Simulation summary

PET-OMat-S (machine-learned potential) run on monoclinic ordered HgS0.75Te0.25 (#8) finished: shear modulus (Hill average) = 12.64 GPa, Young's modulus (Hill average) = 34.46 GPa, Poisson's ratio (Hill average) = 0.363, longitudinal speed of sound in a polycrystal = 2.845 km/s, transverse speed of sound in a polycrystal = 1.319 km/s, elastic Debye temperature = 143.4 K
GGA-PBEsol run on tetragonal CuSrN (#131) finished: shear modulus (Hill average) = 44.28 GPa, Young's modulus (Hill average) = 114.5 GPa, elastic constant C11 = 215.9 GPa, elastic constant C12 = 40.17 GPa, elastic constant C13 = 48.67 GPa, elastic constant C33 = 137.4 GPa
SevenNet-l3i5 (machine-learned potential) run on monoclinic Fe2Cu4SiGeS8 (#6) finished: shear modulus (Hill average) = 24.69 GPa, Young's modulus (Hill average) = 66.93 GPa, Poisson's ratio (Hill average) = 0.356, longitudinal speed of sound in a polycrystal = 5.199 km/s, transverse speed of sound in a polycrystal = 2.461 km/s, elastic Debye temperature = 312.2 K
LDA run on orthorhombic GaHg2AgSe2S2 (#42) finished: shear modulus (Hill average) = 17.70 GPa, Young's modulus (Hill average) = 48.73 GPa, highest zone-centre vibration of the computed cell = 323.1 cm⁻¹, energy of mixing from AgHg2GaSe4 and AgHg2GaS4 in the I-42m structure = 5.191 meV/atom, Poisson's ratio (Hill average) = 0.376, longitudinal speed of sound in a polycrystal = 3.603 km/s
PET-OMAD-S (machine-learned potential) run on rhombohedral Bi2Al5AsSb2 (#160) finished: shear modulus (Hill average) = 26.31 GPa, Young's modulus (Hill average) = 66.64 GPa, elastic constant C11 = 86.01 GPa, elastic constant C12 = 29.64 GPa, elastic constant C13 = 25.31 GPa, elastic constant C33 = 95.86 GPa
SevenNet-0 (machine-learned potential) run on tetragonal AuNbTi (#129) finished: shear modulus (Hill average) = 23.65 GPa, Young's modulus (Hill average) = 67.42 GPa, elastic constant C11 = 165.4 GPa, elastic constant C12 = 140.9 GPa, elastic constant C13 = 137.3 GPa, elastic constant C33 = 206.0 GPa
PET-OMat-S (machine-learned potential) run on Hf2CuPd (Fm-3m) finished: shear modulus (Hill average) = 25.70 GPa, Young's modulus (Hill average) = 72.51 GPa, elastic constant C11 = 154.3 GPa, elastic constant C12 = 125.8 GPa, elastic constant C44 = 38.14 GPa, Poisson's ratio (Hill average) = 0.411
PET-OMat-S+D3(BJ) (machine-learned potential) run on rhombohedral Zn3CdMgTe5 (#160) finished: shear modulus (Hill average) = 16.06 GPa, Young's modulus (Hill average) = 42.85 GPa, elastic constant C11 = 67.59 GPa, elastic constant C12 = 30.76 GPa, elastic constant C13 = 27.77 GPa, elastic constant C33 = 79.11 GPa
MACE-MPA-0 (machine-learned potential) run on tetragonal WIrO4 (#109) finished: shear modulus (Hill average) = 74.01 GPa, Young's modulus (Hill average) = 200.8 GPa, highest zone-centre vibration of the computed cell = 566.6 cm⁻¹, Poisson's ratio (Hill average) = 0.356, longitudinal speed of sound in a polycrystal = 5.634 km/s, transverse speed of sound in a polycrystal = 2.661 km/s
GGA-PBEsol run on triclinic In2AgCuSe2Te2 (#1) finished: shear modulus (Hill average) = 17.54 GPa, Young's modulus (Hill average) = 47.35 GPa, Poisson's ratio (Hill average) = 0.350, longitudinal speed of sound in a polycrystal = 3.566 km/s, transverse speed of sound in a polycrystal = 1.714 km/s, elastic Debye temperature = 188.2 K
SevenNet-l3i5 (machine-learned potential) run on SnHfO3 (R3m) finished: shear modulus (Hill average) = 50.21 GPa, Young's modulus (Hill average) = 132.1 GPa, highest zone-centre vibration of the computed cell = 738.1 cm⁻¹, Poisson's ratio (Hill average) = 0.315, longitudinal speed of sound in a polycrystal = 4.893 km/s, transverse speed of sound in a polycrystal = 2.541 km/s
MACE-MPA-0 (machine-learned potential) run on LaAg2Al3 (P6/mmm) finished: shear modulus (Hill average) = 43.68 GPa, Young's modulus (Hill average) = 111.7 GPa, elastic constant C11 = 127.8 GPa, elastic constant C12 = 54.33 GPa, elastic constant C13 = 57.27 GPa, elastic constant C33 = 169.9 GPa
MACE-MPA-0 (machine-learned potential) run on cubic Al5CuO8 (#216) finished: shear modulus (Hill average) = 94.55 GPa, Young's modulus (Hill average) = 246.6 GPa, elastic constant C11 = 300.9 GPa, elastic constant C12 = 163.8 GPa, elastic constant C44 = 117.3 GPa, highest zone-centre vibration of the computed cell = 762.2 cm⁻¹
GGA-PBEsol run on trigonal GaCdCrF6 (#149) finished: shear modulus (Hill average) = 10.13 GPa, Young's modulus (Hill average) = 27.76 GPa, elastic constant C11 = 77.75 GPa, elastic constant C12 = 56.89 GPa, elastic constant C13 = 24.55 GPa, elastic constant C33 = 27.54 GPa
GGA-PBEsol run on monoclinic MgLi2GeS2Se2 (#5) finished: shear modulus (Hill average) = 15.60 GPa, Young's modulus (Hill average) = 41.41 GPa, Poisson's ratio (Hill average) = 0.327, longitudinal speed of sound in a polycrystal = 4.391 km/s, transverse speed of sound in a polycrystal = 2.224 km/s
PET-OMat-S (machine-learned potential) run on hexagonal Cu2Y2Te (#187) finished: shear modulus (Hill average) = 22.52 GPa, Young's modulus (Hill average) = 60.88 GPa, elastic constant C11 = 96.59 GPa, elastic constant C12 = 58.21 GPa, elastic constant C13 = 50.22 GPa, elastic constant C33 = 106.2 GPa
PET-OMAD-S (machine-learned potential) run on cubic SnAuCu (#216) finished: shear modulus (Hill average) = 12.43 GPa, Young's modulus (Hill average) = 35.81 GPa, elastic constant C11 = 116.3 GPa, elastic constant C12 = 91.36 GPa, elastic constant C44 = 12.40 GPa, Poisson's ratio (Hill average) = 0.440
SevenNet-0+D3(BJ) (machine-learned potential) run on triclinic Sn4Al2O11 (#2) finished: shear modulus (Hill average) = 55.85 GPa, Young's modulus (Hill average) = 146.7 GPa, highest zone-centre vibration of the computed cell = 989.6 cm⁻¹, Poisson's ratio (Hill average) = 0.314
MACE-MPA-0 (machine-learned potential) run on orthorhombic Al2Mo3Nb3 (#25) finished: shear modulus (Hill average) = 76.72 GPa, Young's modulus (Hill average) = 201.0 GPa, Poisson's ratio (Hill average) = 0.310, longitudinal speed of sound in a polycrystal = 5.964 km/s, transverse speed of sound in a polycrystal = 3.129 km/s, elastic Debye temperature = 409.8 K
HSE run on hexagonal TiHf2S3 (#190) finished: shear modulus (Hill average) = 105.2 GPa, Young's modulus (Hill average) = 258.4 GPa, highest zone-centre vibration of the computed cell = 383.2 cm⁻¹, energy of mixing from TiS and HfS in the P-6m2 structure = 16.40 meV/atom, Poisson's ratio (Hill average) = 0.228, longitudinal speed of sound in a polycrystal = 5.926 km/s
PET-MAD-S 1.6 (machine-learned potential) run on tetragonal Au4AgCa2Sb3 (#115) finished: shear modulus (Hill average) = 14.33 GPa, Young's modulus (Hill average) = 40.20 GPa, elastic constant C11 = 91.97 GPa, elastic constant C12 = 42.26 GPa, elastic constant C13 = 62.05 GPa, elastic constant C33 = 121.3 GPa
MACE-MPA-0 (machine-learned potential) run on rhombohedral HgMg6Se3Te4 (#160) finished: shear modulus (Hill average) = 13.85 GPa, Young's modulus (Hill average) = 37.22 GPa, elastic constant C11 = 62.82 GPa, elastic constant C12 = 30.63 GPa, elastic constant C13 = 25.68 GPa, elastic constant C33 = 68.08 GPa
PET-OMAD-S (machine-learned potential) run on triclinic BiCdInBr5Cl (#1) finished: shear modulus (Hill average) = 5.43 GPa, Young's modulus (Hill average) = 14.73 GPa, highest zone-centre vibration of the computed cell = 191.8 cm⁻¹, energy of mixing from InCdBiCl6 and InCdBiBr6 in the P312 structure = 0.457 meV/atom, Poisson's ratio (Hill average) = 0.356, longitudinal speed of sound in a polycrystal = 2.273 km/s
GGA-PBEsol run on orthorhombic BaSe3 (#63) finished: shear modulus (Hill average) = 8.47 GPa, Young's modulus (Hill average) = 22.37 GPa, energy relative to the P-421m structure = 85.00 meV/atom, Poisson's ratio (Hill average) = 0.320, longitudinal speed of sound in a polycrystal = 2.572 km/s, transverse speed of sound in a polycrystal = 1.323 km/s
PET-OMat-S (machine-learned potential) run on trigonal AlYN2 (#156) finished: shear modulus (Hill average) = 41.00 GPa, Young's modulus (Hill average) = 111.2 GPa, elastic constant C11 = 181.8 GPa, elastic constant C12 = 94.21 GPa, elastic constant C13 = 103.6 GPa, elastic constant C33 = 197.6 GPa
Stillinger-Weber (force field) run on tetragonal ordered Hg0.2Zn0.8S (#82) finished: shear modulus (Hill average) = 24.57 GPa, Young's modulus (Hill average) = 67.06 GPa, elastic constant C11 = 112.1 GPa, elastic constant C12 = 65.69 GPa, elastic constant C13 = 69.33 GPa, elastic constant C33 = 110.6 GPa
GGA-PBEsol run on monoclinic HfCu2Te3 (#11) finished: shear modulus (Hill average) = 24.54 GPa, Young's modulus (Hill average) = 60.69 GPa, Poisson's ratio (Hill average) = 0.237, longitudinal speed of sound in a polycrystal = 2.970 km/s, transverse speed of sound in a polycrystal = 1.745 km/s, elastic Debye temperature = 200.6 K
PET-MAD-S 1.6 (machine-learned potential) run on monoclinic ordered NbW0.5Mo0.5 (#12) finished: shear modulus (Hill average) = 63.55 GPa, Young's modulus (Hill average) = 168.6 GPa, Poisson's ratio (Hill average) = 0.327, longitudinal speed of sound in a polycrystal = 4.639 km/s, transverse speed of sound in a polycrystal = 2.354 km/s, elastic Debye temperature = 306.4 K
MACE-MPA-0 (machine-learned potential) run on RbSrTlCl6 (P312) finished: shear modulus (Hill average) = 3.71 GPa, Young's modulus (Hill average) = 9.80 GPa, elastic constant C11 = 22.15 GPa, elastic constant C12 = 11.58 GPa, elastic constant C13 = 4.99 GPa, elastic constant C33 = 8.19 GPa
MACE-MPA-0 (machine-learned potential) run on monoclinic Ta4CN3 (#6) finished: shear modulus (Hill average) = 92.16 GPa, Young's modulus (Hill average) = 249.5 GPa, Poisson's ratio (Hill average) = 0.353, longitudinal speed of sound in a polycrystal = 5.466 km/s, transverse speed of sound in a polycrystal = 2.602 km/s, elastic Debye temperature = 382.1 K
PET-OMat-S (machine-learned potential) run on tetragonal Ga5HfZr2 (#107) (remark: doubtful: the cell is unstable against strain in DFT) finished: shear modulus (Hill average) = 21.86 GPa, Young's modulus (Hill average) = 61.22 GPa, elastic constant C11 = 133.3 GPa, elastic constant C12 = 87.75 GPa, elastic constant C13 = 82.02 GPa, elastic constant C33 = 148.9 GPa
PET-OMAD-S (machine-learned potential) run on calcite-type GaBO3 finished: shear modulus (Hill average) = 104.5 GPa, Young's modulus (Hill average) = 266.6 GPa, elastic constant C11 = 429.6 GPa, elastic constant C12 = 156.3 GPa, elastic constant C13 = 95.40 GPa, elastic constant C33 = 280.1 GPa